DFT results

r2SCAN predicts that Fe$_{6}$Ge$_{6}$Ti [P6/mmm] has a bulk elastic modulus of 142 GPa. r2SCAN predicts that type-I clathrate Ba$_{4}$Cu$_{3}$Si$_{20}$ has a bulk elastic modulus of 80 GPa. r2SCAN predicts that N$_{2}$TeZr$_{2}$ [P6$_{3}$/mmc] has a bulk elastic modulus of 140 GPa. r2SCAN predicts that S$_{4}$V$_{3}$ [P6$_{3}$/m] has a bulk elastic modulus of 58 GPa. r2SCAN predicts that AuHf$_{3}$In$_{2}$ [P4/mmm] has a bulk elastic modulus of 119 GPa. r2SCAN+rVV10 gives HK$_{3}$MoOS$_{4}$ [Pmn2$_{1}$] a bulk elastic modulus of 22 GPa. r2SCAN predicts that NbVSi4 [P2] has a bulk elastic modulus of 184 GPa. r2SCAN predicts that LiNb$_{3}$O$_{8}$ [C2/c] has a bulk elastic modulus of 106 GPa. r2SCAN predicts that BiAlS2 [P2/c] has a bulk elastic modulus of 77 GPa. r2SCAN predicts that Ca$_{2}$Ir$_{4}$Si$_{3}$Ti [P-4m2] has a bulk elastic modulus of 160 GPa. r2SCAN predicts that half-Heusler HfNiSn has a bulk elastic modulus of 138 GPa. r2SCAN predicts that Mg3Pd2Zn7 [R-3m] has a bulk elastic modulus of 86 GPa. r2SCAN predicts that Ga$_{2}$OSc$_{4}$ [P2$_{1}$/m] has a bulk elastic modulus of 76 GPa. r2SCAN gives AgBiPtS$_{3}$ [P2$_{1}$2$_{1}$2$_{1}$] a bulk elastic modulus of 43 GPa. r2SCAN gives La2CuGa3 [Pmm2] a bulk elastic modulus of 70 GPa. r2SCAN+rVV10 predicts that SeSi$_{3}$Te$_{4}$Y$_{8}$ [R-3m] has a bulk elastic modulus of 69 GPa. r2SCAN+rVV10 predicts that H$_{8}$N$_{2}$O$_{13}$P$_{4}$Ti [P-1] has a bulk elastic modulus of 31 GPa. r2SCAN gives Ba$_{2}$GaPtRh [P4/nmm] a bulk elastic modulus of 41 GPa. r2SCAN+rVV10 predicts that IrS$_{6}$Te$_{2}$ [C2/m] has a bulk elastic modulus of 34 GPa. r2SCAN+U predicts that Ba$_{2}$F$_{10}$Mg$_{2}$Mn [C2/m] has a bulk elastic modulus of 72 GPa. r2SCAN predicts that Rh4Sn3Ge [Pm] has a bulk elastic modulus of 137 GPa. r2SCAN gives In$_{2}$S$_{7}$Sn$_{3}$ [P2$_{1}$/m] a bulk elastic modulus of 39 GPa. r2SCAN gives IrO$_{6}$RuSr$_{2}$ [R-3] a bulk elastic modulus of 190 GPa. r2SCAN gives CsF$_{5}$Pd$_{2}$ [Imma] a bulk elastic modulus of 40 GPa.